DFT results

compound, system, method, new B-N bond length in the product [Å]
otherwise clean GaN(10-10), "reaction B(C2H5)3(g) + NH2* → NH(B(C2H5)2)* + C2H6(g) (exchange with a surface group; the two bonds swap partners) at a surface Ga atom, a neighbouring N bears H, 1.32 nm² cell", r2SCAN+rVV10, 1.41